MgZrRh₂ (Fm3̄m)
functional: r2SCAN
modulus of rigidity (G): 71 GPa
Young's modulus (Y): 185 GPa

CsHf₂Ge₂As₂ (I4/mmm)
functional: r2SCAN+rVV10
modulus of rigidity (G): 41 GPa
Young's modulus (Y): 103 GPa

Y₃AuO₆ (P1̄)
functional: r2SCAN
modulus of rigidity (G): 69 GPa
Young's modulus (Y): 181 GPa

LiNi4CrO6 (C2/m)
functional: r2SCAN+U+rVV10
modulus of rigidity (G): 109 GPa
Young's modulus (Y): 277 GPa

ordered Ba₀.₅Sr₀.₅O (P4/mmm)
functional: r2SCAN
modulus of rigidity (G): 46 GPa
Young's modulus (Y): 116 GPa

ThZrO₄ (C2/c)
functional: r2SCAN
modulus of rigidity (G): 75 GPa
Young's modulus (Y): 196 GPa

CsHf₆Si₁₀Te₂ (P4̄m2)
functional: r2SCAN
modulus of rigidity (G): 66 GPa
Young's modulus (Y): 160 GPa

Cd5SeS4 (R3m)
functional: r2SCAN+rVV10
modulus of rigidity (G): 16 GPa
Young's modulus (Y): 43 GPa

Mg3ZnO4 (P4/mmm)
functional: r2SCAN
modulus of rigidity (G): 118 GPa
Young's modulus (Y): 288 GPa

Rb₂LiNbTe₄ (Fddd)
functional: r2SCAN+rVV10
modulus of rigidity (G): 7 GPa
Young's modulus (Y): 18 GPa

BaHf₃N₄ (R3̄m)
functional: r2SCAN
modulus of rigidity (G): 132 GPa
Young's modulus (Y): 322 GPa

chalcopyrite MgGeAs₂
functional: r2SCAN
modulus of rigidity (G): 29 GPa
Young's modulus (Y): 76 GPa

Os₄ZnAl₆Si (P1)
functional: r2SCAN
modulus of rigidity (G): 124 GPa
Young's modulus (Y): 310 GPa

BaPdO2 (Cmcm)
functional: r2SCAN
modulus of rigidity (G): 27 GPa
Young's modulus (Y): 72 GPa

ordered W₆PoSe₅.₅S₅.₅ (Cm)
functional: r2SCAN+D4
modulus of rigidity (G): 35 GPa
Young's modulus (Y): 86 GPa

Ca₂IrN (Cmcm)
functional: LDA
modulus of rigidity (G): 36 GPa
Young's modulus (Y): 95 GPa

Ni₂Ir₃Ge₃ (Pbam)
functional: PBEsol
modulus of rigidity (G): 37 GPa
Young's modulus (Y): 104 GPa

Y₂Tc₃Ir (P6₃/mmc)
functional: PBEsol
modulus of rigidity (G): 61 GPa
Young's modulus (Y): 166 GPa

RbY₂ThSb₂Te₂ (R3̄m)
functional: r2SCAN+rVV10
modulus of rigidity (G): 27 GPa
Young's modulus (Y): 67 GPa

K5In4Br9 (I4/mmm)
functional: r2SCAN+rVV10
modulus of rigidity (G): 7 GPa
Young's modulus (Y): 19 GPa

TaMnGa₄Al₂ (P4̄m2)
functional: r2SCAN
modulus of rigidity (G): 59 GPa
Young's modulus (Y): 150 GPa

SrSiN₂ (P2₁/c)
functional: r2SCAN+rVV10
modulus of rigidity (G): 39 GPa
Young's modulus (Y): 104 GPa

Ti₃Tc₂Cd (P4/mmm)
functional: r2SCAN
modulus of rigidity (G): 65 GPa
Young's modulus (Y): 171 GPa

RaGe₄O₉ (Pna2₁)
functional: r2SCAN
modulus of rigidity (G): 49 GPa
Young's modulus (Y): 121 GPa